DFT results

[r2SCAN meta-GGA] RuNiAl2 intermetallic (space group Fm-3m, no. 225): DOS near E_F (about ±0.4 eV) = 0.337 states/eV per atom
[DFT-LDA] WMoTe4 (space group P-6m2), neutral Te-on-Mo antisite, 24-atom cell, from the pure elements (remark: doubtful: it includes the strain energy of another functional's geometry): energy of formation = 3.0 eV
[DFT (PBEsol)] Pd2GeSi (space group Pmn21), (100) surface, 7.0 Å film: surface energy = 1.5 J m⁻²
[r2SCAN meta-GGA] BiSb3Te6, two-dimensional (2D) nanosheet: EA = 3.8 eV
[DFT (PBEsol)] Ge2SSe (space group Cm, no. 8), (010) face, 3.8 Å thick film: average nearest-neighbor distance ⟨d_NN⟩ = 2.476 angstrom, geometric slab thickness excluding atomic radii = 1.785 angstrom, separation of the closest pair of atoms = 2.431 angstrom
[PBE+D3] Al3PAs2 (space group I-4m2, no. 119), (100) face, 5.9 Å thick film: EA = 5.1 eV
[RPBE] Cd5SSe2Te2 (space group R3m), Sb substituting for Te (site 1 of 2), 25% Sb (remark: doubtful): M_tot per cell = 0.149 μ_B, largest local spin magnetic moment μ_spin = 0.114 μ_B
[DFT-LDA] BaPbTi2O6 (space group I4mm): mean atomic volume = 12 Å^3/atom